- Si₂CN₄ in No. 41, +2.25% shear, axes [001] and [100]: PBEsol lowest ω_opt(Γ) (< 0 if imaginary) 94.92 cm-1, relative permittivity ε_r (electronic contribution, averaged over directions) 3.570, mean long-wavelength refractive index 1.889
- Sc₂N in No. 186: mBEEF density of electronic states g(E) within roughly 0.2 eV on either side of the Fermi level 0.690 states/eV per atom